Calculated properties

Calculations on trigonal Zr3SSeTe4 (space group No. 156) (+1% equibiaxial strain in (0001)) with HSE03+SOC yield a mean density of states in a window of roughly ±0.2 eV centred on EF of 0.128 states/eV per atom. Calculations on TaTe4 (space group P4/mcc) with DFT-r2SCAN (remark: without LO-TO splitting) yield a highest optical phonon frequency at Γ of 177 cm^-1.